| Compound | Space group | System | Functional | Remark | Result | expt. |
|---|---|---|---|---|---|---|
| strontium metaniobate (SrNb2O6) | P21/c, #14 | Mn on the Nb site (MnNb), 4e (0.01, 0.53, 0.14) | HSE06 | further charges may be stable | trap level E_t − E_v (2-/3-) 3.50 eV; trap depth E_c − E_t (2-/3-) 1.04 eV | - |
| hexagonal diamond Si | P63/mmc | interstitial Cu | DD-RSH-CAM | - | trap level E_t − E_v (+/0) 0.67 eV; trap depth E_c − E_t (+/0) 0.24 eV | Si (Fd-3m): defect level below the conduction band 0.15 eV (for Cu, donor, interstitial Cu) |